Simulation summary

Crystal & Symmetry & Case & Method & Remark & Result & lab value \\
\hline
Mg3Zn2O5(100) & No. 12 & 13.1 Å film & GGA-PBE & - & valence band maximum below the vacuum level 4.27 eV & - \\
EuGe2-type calcium disilicide(11-20) & - & 5.8 Å film & GGA-PBEsol & - & density of states N(E) averaged over approximately EF ± 0.2 eV 0.483 states/eV per atom & - \\
Mg2AlInP2O10 & P21 & neutral Li interstitial, 32-atom cell, from the pure elements & GGA-PBEsol & - & E_f -0.28 eV & - \\
PdNiSi2(100) & No. 31 & 8.5 Å film & GGA-PBEsol & - & E_vac − EF 4.80 eV & - \\
TiSi & Cmmm & (010) surface, 10.3 Å film & PBE+rVV10L & doubtful: it includes the strain energy of another functional's geometry & γ_surf 1.40 J m-2 & - \\
Nb2CS2 & - & two-dimensional structure & r²SCAN & - & length of lattice vector a 3.289 Å; separation of the outermost nuclei along the surface normal 5.612 Å & - \\
Hf2PSe2Cl & - & sheet & GGA-PBE & - & valence band maximum below the vacuum level 5.18 eV & - \\
Al4P3As(11-20) & No. 160 & 5.9 Å film & HSE & - & valence band maximum below the vacuum level 5.97 eV & - \\
Ni3Zn2Pt & No. 12 & - & GGA-PBE & - & formation energy per atom -0.23 eV atom⁻¹ & - \\
Si5GeN8 & No. 166 & - & GGA-PBEsol & - & formation energy per atom -0.97 eV atom⁻¹ & - \\
La2YAlO6 & R-3 & - & GGA-PBEsol & doubtful: it includes the strain energy of another functional's geometry & formation energy per atom -3.44 eV atom⁻¹ & - \\
Zn2SeTe(11-20) & No. 156 & 8.3 Å film & HSEsol & - & computed direct gap Eg,dir 2.832 eV & bulk ZnSe0.5Te0.5 (alloy, F-43m): band gap 2.3 eV \\
SrCo2As2 & I4/mmm & (101) surface, 7.5 Å film & RPBE & - & density of states N(E) averaged over approximately EF ± 0.2 eV 0.572 states/eV per atom; maximum atom-resolved spin moment 0.000 Bohr magnetons & - \\
TiNiSi2 & Pmn21 & (100) surface, 7.6 Å film & GGA-PBEsol & - & E_vac − EF 4.35 eV & - \\
Si3CGe2 & No. 8 & B(Si) (site 2 of 6), 1 in 18 & r2SCAN+D3(BJ)-ATM & - & density of states N(E) averaged over approximately EF ± 0.4 eV 0.063 states/eV per atom & - \\
AgAl6 & No. 12 & - & MACE-MPA-0 (machine-learned potential) & - & V/N 16.7 Å3/atom & - \\